Computed values

| compound | case | theory | remark | result |
|---|---|---|---|---|
| NO on the clean bixbyite In2O3(111) surface | adsorbed without dissociation, 0.56/nm² | RPBE-D3//r2SCAN+rVV10 | not checked against measurements; a self-trapped state could be lower; the gap nearly closes, so it's sensitive to the cell and method | binding energy to the surface (negative if bound) -0.68 eV |
| adsorbed Cl atom on the Si-terminated Mo3Si(110) surface precovered with 3.0 CO/nm² | slab cell with a surface area of 1.35 nm² | RPBE//rev-vdW-DF2 | the same calculation in rev-vdW-DF2 missed its lab check on clean surfaces | ΔE_ads (negative for stable adsorption) -2.88 eV; weakening of adsorption relative to the clean surface (positive if weaker) 0.00 eV |
| NO adsorbed on Ge(100)-(2×1), with one H on each dimer atom | coverage 0.78 per nm², intact | HSE06-D3//r2SCAN+rVV10 | not checked against measurements; at best metastable, as a reacted form is lower in r2SCAN+rVV10 | binding energy to the surface (negative if bound) -0.16 eV |
| MeOH adsorbed on α-cristobalite SiO2(101) with 4.9 NH2 per nm² | adsorbed without dissociation, 0.61/nm² | r2SCAN+rVV10 | not checked against measurements; the surface is metastable, as it has a lower form | binding energy to the surface (negative if bound) -0.61 eV |